DFT results

Na3BiCo2W2O12 (space group P1) by r2SCAN+U => calculated density 6.86 g/cm^3, formation energy ΔEcp relative to the most competing phases 87 meV/atom
CsSn6 (space group Fm-3) by DFT-r2SCAN => calculated density 4.06 g/cm^3, crystal binding energy relative to isolated atoms 2.85 eV/atom
AsSCl (space group Pnma) by r2SCAN+rVV10 => calculated density 3.55 g/cm^3, formation energy ΔEcp relative to the most competing phases 37 meV/atom, crystal binding energy relative to isolated atoms 2.94 eV/atom
cubic K₂RuTaO₆ (space group No. 225) by DFT-r2SCAN => calculated density 6.21 g/cm^3, formation energy ΔEcp relative to the most competing phases 13 meV/atom, crystal binding energy relative to isolated atoms 5.46 eV/atom
tetragonal VSbOF₅ (space group No. 107) by r2SCAN+U => calculated density 2.66 g/cm^3, formation energy ΔEcp relative to the most competing phases 96 meV/atom
AsF3 (space group P31c) by r2SCAN+D4 => calculated density 3.10 g/cm^3, formation energy ΔEcp relative to the most competing phases 20 meV/atom
tetragonal CaMn₂B₂ (space group No. 139) by DFT-r2SCAN => calculated density 4.11 g/cm^3, crystal binding energy relative to isolated atoms 4.37 eV/atom, density of states at the Fermi level 0.365 per eV per atom
monoclinic La₄O₄Te₃I₄ (space group No. 3) by r2SCAN+rVV10 => calculated density 5.16 g/cm^3, formation energy ΔEcp relative to the most competing phases 55 meV/atom, crystal binding energy relative to isolated atoms 5.20 eV/atom
Gd3Pt2Au4In3 (space group I4/mmm) by DFT-r2SCAN => calculated density 13.23 g/cm^3, formation energy ΔEcp relative to the most competing phases 48 meV/atom, crystal binding energy relative to isolated atoms 4.49 eV/atom, density of states at the Fermi level 0.46 per eV per atom
hexagonal Y₃Mn₃Ga₂Ge (space group No. 189) by DFT-r2SCAN => calculated density 5.81 g/cm^3, formation energy ΔEcp relative to the most competing phases 48 meV/atom, crystal binding energy relative to isolated atoms 4.06 eV/atom, density of states at the Fermi level 0.42 per eV per atom
orthorhombic Zn₃MoN₄ (space group No. 31) by DFT-PBE => calculated density 5.81 g/cm^3, formation energy ΔEcp relative to the most competing phases -47 meV/atom, crystal binding energy relative to isolated atoms 4.03 eV/atom
monoclinic Au₂ReCl₆ (space group No. 11) by r2SCAN+rVV10 => calculated density 5.62 g/cm^3, formation energy ΔEcp relative to the most competing phases 70 meV/atom, crystal binding energy relative to isolated atoms 3.18 eV/atom, density of states at the Fermi level 0.22 per eV per atom